DFT results

crystal & space group & case & functional & remark & result \\
\hline
Ba2RuCdO6 & #225 & - & MACE-MPA-0 (machine-learned potential) & - & lowest zone-centre optic mode frequency (negative when imaginary) -98.76 cm^-1 \\
ordered Sc0.5In0.5N & #156 & - & SevenNet-l3i5 (machine-learned potential) & - & lowest zone-centre optic mode frequency (negative when imaginary) 62.90 cm^-1 \\
MgIr8 & I4/mmm & - & MACE-MPA-0 (machine-learned potential) & - & lowest zone-centre optic mode frequency (negative when imaginary) 98.48 cm^-1 \\
ZnGaSnSb3 & #44 & - & DFT (PBEsol) & - & lowest zone-centre optic mode frequency (negative when imaginary) 37.51 cm^-1 \\
Ru2Sb3 & R-3c & - & DFT (PBEsol) & - & lowest zone-centre optic mode frequency (negative when imaginary) 53.75 cm^-1 \\
Cs2CuAuCl2Br4 & #139 & - & MACE-MPA-0 (machine-learned potential) & - & lowest zone-centre optic mode frequency (negative when imaginary) 16.85 cm^-1 \\
LaTaN2O & #154 & - & DFT (PBEsol) & - & lowest zone-centre optic mode frequency (negative when imaginary) -108.6 cm^-1; onset energy of strong light absorption (abs. coeff. 10/μm) 1.869 eV; reflectance R at λ = 589 nm 33.22 %; optical constant n at 589 nm 3.581; Im(ñ) at 589 nm 0.681; optical constant n at 193 nm 2.165 \\
Hf2SiNi4Ge4 & Immm & - & MACE-MPA-0 (machine-learned potential) & - & lowest zone-centre optic mode frequency (negative when imaginary) -74.44 cm^-1 \\
Ti3NbRu2 & #123 & - & PET-OMat-S (machine-learned potential) & - & lowest zone-centre optic mode frequency (negative when imaginary) 106.1 cm^-1 \\
CsCl-type CuZr & - & under uniaxial strain of +4.5% in the [111] direction, other dimensions fixed & DFT (PBEsol) & - & lowest zone-centre optic mode frequency (negative when imaginary) 128.0 cm^-1 \\
AgCu7 & #225 & - & GFN1-xTB (tight binding) & - & lowest zone-centre optic mode frequency (negative when imaginary) 67.03 cm^-1 \\
Ti3WCu3 & #160 & - & EAM (force field) & - & lowest zone-centre optic mode frequency (negative when imaginary) 38.27 cm^-1 \\
NpAl3 & Pm-3m & +4.5% uniaxial strain along [110] & DFT (LDA) & not the ground state & lowest zone-centre optic mode frequency (negative when imaginary) 166.3 cm^-1 \\
C4H12AuN2O6 & #15 & - & rVV10 & - & lowest zone-centre optic mode frequency (negative when imaginary) 42.00 cm^-1 \\
Ru2GeSi & P21 & - & MACE-MPA-0 (machine-learned potential) & - & lowest zone-centre optic mode frequency (negative when imaginary) 122.3 cm^-1 \\
BaV3O8 & C2/m & - & SevenNet-0 (machine-learned potential) & - & lowest zone-centre optic mode frequency (negative when imaginary) 25.23 cm^-1 \\